First-principles data

AlCoCuTi (Pmmm) by GGA-PBEsol => E_form -0.3 eV/atom
PdFe3 (Fm-3m) by GGA-PBE (remark: doubtful: it includes the strain energy of another functional's geometry) => E_form 0.1 eV/atom
Mg7O8Zn (Cmmm) by MACE-MPA-0 (machine-learned potential) => E_form -2.7 eV/atom
C2MoV (R-3m) by RPBE (remark: doubtful: it includes the strain energy of another functional's geometry) => E_form -0.2 eV/atom
Zr2SnC MAX phase (P63/mmc) by r²SCAN => E_form -0.9 eV/atom
CaF6MnZn (P-31c) by PBE+U => E_form -3.3 eV/atom
MoSe6Sn2 (C2/m) by rev-vdW-DF2 => E_form -0.3 eV/atom
O6PbSnSr2 (P4/mmm) by r²SCAN => E_form -2.1 eV/atom
C2In2Mn3Ru3 (P-4m2) by MACE-MPA-0 (machine-learned potential) => E_form 0.0 eV/atom
SSeZn2 (P-4m2) by r²SCAN => E_form -0.9 eV/atom
TaMoS4 (R3m) by LAK (remark: doubtful: it includes the strain energy of another functional's geometry) => E_form -1.0 eV/atom
Au2MgP (Cmcm) by GGA-PBEsol => E_form -0.2 eV/atom
Bi2SZn4 (P4/mmm) by MACE-MPA-0 (machine-learned potential) => E_form 0.2 eV/atom
Ca6HfO8 (Fm-3m) by GGA-PBE (remark: doubtful: it includes the strain energy of another functional's geometry) => E_form -3.1 eV/atom
SiV (Cmmm) by rSCAN (remark: doubtful: it includes the strain energy of another functional's geometry) => E_form -0.3 eV/atom
GaN8Sc4Y3 (Pmmm) by PET-OMat-S (machine-learned potential) => E_form -1.6 eV/atom
AlHfN3Zr (P3m1) by SevenNet-l3i5 (machine-learned potential) => E_form -1.5 eV/atom
Mn2MoTi (Fm-3m) by r²SCAN (remark: doubtful: it includes the strain energy of another functional's geometry) => E_form 0.0 eV/atom
InSn (P63/mmc) by r²SCAN => E_form 0.1 eV/atom
In4GaN2As3 (R3m) by GGA-PBE => E_form 0.0 eV/atom
In3P2Sb (Imm2) by GGA-PBEsol => E_form -0.1 eV/atom
La3FeAl2O9 (Cmmm) by DFT-LDA (remark: doubtful: it includes the strain energy of another functional's geometry) => E_form -3.4 eV/atom
F6KMnNa (P321) by PBE+U => E_form -2.9 eV/atom
GaN6Y5 (P-6m2) by MACE-MPA-0+D3(BJ) (machine-learned potential) => E_form -1.5 eV/atom